Computed values

| crystal | system | theory | IAO charge on Ru [e] | mean intrinsic atomic orbital charge per 1,2,4-triazole ligand [e] | average IAO charge per water ligand [e] | hydroxide ligand IAO charge [e] | most positive H atomic charge (IAO) [e] | spin population on Ru |
|---|---|---|---|---|---|---|---|---|
| [Ru(C₂H₃N₃)₂(OH)(H₂O)₃]2+ in water | octahedral, doublet, ligand bound by 2 ring N, protonated at ring N ×2; ligand, in any protonation state: 1,2,4-triazole | ωB97M-V/SMD//B3LYP-D4 with no outer waters | 1.25 | 0.36 | 0.16 | -0.46 | 0.446 | 0.84 |